First-principles data

HSE predicts that a triclinic Cu2InAlSeS3(10-1) slab [P1, #1] (Cu-terminated, with Se beneath, from the bulk band edges) has an E_vac − E_CBM of 4.2 eV.
r²SCAN gives the (011) surface of W3Mo [P2/m] (ending in half a plane of Mo over W) a work function Φ of 4.4 eV.
r2SCAN+rVV10 with HSE06 band edges predicts that the point defect F(Se) in triclinic Ba2YAlSe5 [P-1, #2] (site 2i at 0.01 0.76 0.51, in the growth that favours it most) has a formation energy (EF = Eg/2) of 0.14 eV.
r²SCAN gives an isolated Mo solute atom in fcc Au (remark: it replaces Au) a solution energy E_sol (elemental solute reference) of 1.28 eV, an enthalpy of solution at saturation of 1.28 eV, a volume change of the host lattice of -0.1 Å³ per solute atom, a solute magnetic moment of 2.3 μ_B and a strongest solute–vacancy binding energy among neighboring sites of -0.16 eV.